First-principles data

YFe2B2 (space group I4/mmm), neutral Fe vacancy, Fe-rich by r2SCAN => formation energy 2.8 eV
BaAgP3O9 (space group P212121), neutral P vacancy, site 4a at 0.11 0.65 0.64, P-rich by r2SCAN => formation energy 9.5 eV
Zn2Ti3O8 (space group C2/m), neutral O vacancy, site 4i at 0.39 0 0.27, O-rich by r2SCAN => formation energy 5.2 eV
Aurivillius-phase strontium bismuth tantalate (space group Cmc21), neutral bismuth vacancy, Bi-rich by r2SCAN => formation energy 6.2 eV